DFT results

Calculations on the reaction O-SiH(NMe2)2* + N2O → O-Si(NMe2)2(OH)* + N2 (oxidant's insertion; following O-H* + SiH(NMe2)3 → O-SiH(NMe2)2* + HNMe2; the grafted Si is bonded to one O of the surface) on α-cristobalite SiO₂(101) surface with a single-silanol density of 4.9 nm⁻² (cell cross-section 1.63 nm² parallel to the surface) with r²SCAN+rVV10 yield a Bader charge of reacting Si (TS) of 3.11 e, a Bader charge of reacting H (TS) of -0.41 e, a Bader charge of reacting N (TS) of 0.06 e and a Bader charge of reacting O (TS) of -0.52 e.
Calculations on As₂NbNi (space group Pnma) (r2SCAN-optimized geometry with lattice parameters b < a < c) with PBEsol + Boltzmann transport with a constant mean free path (remark: the same calculation in r2SCAN missed its lab check) yield a Hall carrier concentration nH at 295 K (from the magnitude of the mean RH) of 2.34 ×10²² cm⁻³ and a carrier Hall mobility normalised to a mean free path of 1 nm at 295 K of 1.11 cm²/(V s).